{"formula": "GaN", "case": "Mn_Ga-Be_i complex, charge +2, spin 2, about Cs symmetry, nucleus: Ga with 4 N at 1.93 to 1.97 Å, 3.2 Å from the atom with the most spin, mean of 2 alike", "xc": "PBEsol on HSE06 geometries", "⁶⁹Ga nuclear quadrupole coupling eQV_zz/h [MHz]": 8.30, "spin-up minus spin-down electron count in the atom's Voronoi cell [electrons]": 0.013}
{"formula": "beta-Ga2O3", "sg": "C2/m", "case": "Zn on Ga's site next to interstitial Li, charge +1, spin 1/2, on the Ga site with 4 O at a mean 1.84 Å, about C1 symmetry, nucleus: Ga with 4 O at 1.81 to 1.90 Å, 1.9 Å from the atom with the most spin", "xc": "DD-PBE0 on HSE06 geometries", "⁶⁹Ga nuclear quadrupole coupling eQV_zz/h [MHz]": 30.3, "spin-up minus spin-down electron count in the atom's Voronoi cell [electrons]": -0.004}